SnSbSe2 (P21/m), -1.5% biaxial strain in the (001) plane by DFT-r2SCAN -> DOS near EF (about ±0.2 eV) 0.180 states/eV per atom, strain energy Es 2.489 meV/atom, ⟨σ∥⟩ (tension positive) -0.933 GPa
CaSc2Zn6 (P6/mmm) by SG4 -> DOS near EF (about ±0.2 eV) 0.607 states/eV per atom